Au5Cu2 (#15) | DFT-PBEsol | θD from elastic constants 168.5 K
Nb2BGe (#194), neutral niobium vacancy, 32 atoms per supercell, pure elements as reference | PET-OMAD-S (machine-learned potential) | formation energy E_f 4.78 eV